According to DFT-r2SCAN, SrIrSi (space group P213) (remark: metallic, and in good metals electrons carry most of the heat) has a bulk over shear modulus of 5.06, a longitudinal sound speed of 3.93 km/s, a transverse sound speed of 1.55 km/s, a mean sound speed of 1.76 km/s, a Debye temperature of 185 K and a minimum lattice thermal conductivity of 0.49 W/(m K).

According to DFT-r2SCAN, SrYSi3 (space group Cmcm) has a field gradient Vzz (Sr) of -1.62 ×10²¹ V/m², a field gradient's asymmetry (Sr) of 0.03, a quadrupole coupling size (Sr) of 12.0 MHz, a highest NQR line (Sr) of 2.00 MHz, a field gradient Vzz (Y) of 0.43 ×10²¹ V/m² and a field gradient's asymmetry (Y) of 0.05.

According to DFT-r2SCAN, ScCo4Si2 (space group P42/mnm) has a site moments (Co) of 1.52 μB.

According to r²SCAN+U, Na2FeAtO6 (space group P21/c) has a calculated band gap of 0.65 eV.

At the DFT-r2SCAN level, the 119Sn Mössbauer spectrum of Ca3Ni2Sn3 (space group C2/m, #12) shows a mean isomer shift against CaSnO3 or SnO2 of 1.99 mm/s.

According to DFT-r2SCAN, MgAg4In (space group C2/m, #12) (remark: metallic, and in good metals electrons carry most of the heat) has a bulk over shear modulus of 4.64, a longitudinal sound speed of 3.58 km/s, a transverse sound speed of 1.47 km/s, a mean sound speed of 1.66 km/s, a Debye temperature of 188 K and a minimum lattice thermal conductivity of 0.52 W/(m K).

At the DFT-r2SCAN level, Mo3IrB3 (space group Cmcm) shows a states at Fermi level with spin-orbit coupling of 0.51 per eV per atom.

According to DFT-r2SCAN, Ti2Ni2PdPtAl2 (space group P-4m2) has an electrons per atom (filled shells, Pt 5d) of 8.9, a band centre from the Fermi level (filled shells, Pt 5d) of -4.68 eV, an electrons per atom (filled shells, Al 3p) of 2.6 and a band centre from the Fermi level (filled shells, Al 3p) of -3.77 eV.

At the r²SCAN shifted to the HSE06 gap level, Li2Sc2TiS6 (space group C2/m, #12) shows a calculated onset above band gap of 0.52 eV, an onset of direct absorption at 10 per μm of 2.36 eV, a direct absorption at 589 nm of 0.00 per μm and an efficiency of an ideal solar cell 0.5 μm thick by direct absorption of 12.8 %.

At the DFT-r2SCAN level, CsNaThO3 (space group P21/m, #11) shows an energy of formation of -2.70 eV/atom.

At the DFT-r2SCAN level, Sr3Ta4O12 (space group Im-3) shows a plasma frequency of 3.80 eV, a rms Fermi velocity of 6.33 ×10⁵ m/s and a resistivity times mean free path of 21.7 ×10⁻¹⁶ Ω m².

According to DFT-r2SCAN, Ba2AgZn3Sn4 (space group P-4m2, #115) has a mean interband ε2 from 800 to 2500 nm of 24.

At the DFT-r2SCAN level, Cu10Al7 (space group C2/m, #12) shows an energy of formation of -0.23 eV/atom.

According to DFT-r2SCAN, SrPbHgO2Cl2 (space group Cm, #8) has a volume of 22.1 Å³/atom.

According to DFT-r2SCAN, FeAl2 (space group Cmcm, #63) has an electrons per atom (filled shells, Fe 3d) of 7.0, a band centre from the Fermi level (filled shells, Fe 3d) of -2.48 eV, an electrons per atom (filled shells, Al 3p) of 2.3 and a band centre from the Fermi level (filled shells, Al 3p) of -4.58 eV.

At the DFT-r2SCAN level, Ta5Ga2Al (space group I4/mcm, #140) shows a calculated band gap with spin-orbit coupling of 0.00 eV.

According to r²SCAN+rVV10 shifted to the HSE06 gap, BaGeF4 (space group P4/nmm, #129) has an onset of direct absorption at 1 per μm of 5.15 eV, a calculated onset above band gap of 0.00 eV, an onset of direct absorption at 10 per μm of 5.18 eV, a direct absorption at 589 nm of 0.00 per μm and an efficiency of an ideal solar cell 0.5 μm thick by direct absorption of 0.0 %.

According to DFT-r2SCAN, Nd5Ir2 (space group C2/c, #15) has an elastic constant (C11) of 80.0 GPa, an elastic constant (C12) of 44.9 GPa, an elastic constant (C13) of 40.7 GPa, an elastic constant (C22) of 83.2 GPa, an elastic constant (C23) of 49.0 GPa and an elastic constant (C33) of 91.6 GPa.

According to DFT-r2SCAN, HfZrPt6 (space group P4/mmm) has an interband ε2 (0.5 eV) of 1.5, an interband ε2 (0.75 eV) of 2.5, an interband ε2 (1 eV) of 6.8, an interband ε2 (1.25 eV) of 16, an interband ε2 (1.5 eV) of 27 and an interband ε2 (2 eV) of 36.

According to DFT-r2SCAN, ScGa6 (space group P4/nbm) has a colour CIELAB (L*) of 85, a colour CIELAB (a*) of 1, a colour CIELAB (b*) of -2 and a colour CIELAB (C*) of 2.

According to r²SCAN+rVV10, AsSCl (space group P21/c, #14) has an energy above hull of 6 meV/atom, a cohesive energy of 2.98 eV/atom and a density of 3.19 g/cm³.

According to DFT-HSE06, Tl2CuCo3F12 (space group P1, #1) has a calculated band gap of 1.85 eV.

According to DFT-r2SCAN, Sr2CuF8 (space group C2/m) has a states at the Fermi level per eV per atom of its element (Sr 4d) of 0.002, a states at the Fermi level per eV per atom of its element (Cu 3d) of 0.40 and a states at the Fermi level per eV per atom of its element (F 2p) of 0.088.

According to r²SCAN+rVV10, ordered Sn0.5Ge0.5Se2 (space group P-42c, #112) has a bulk modulus of 26 GPa.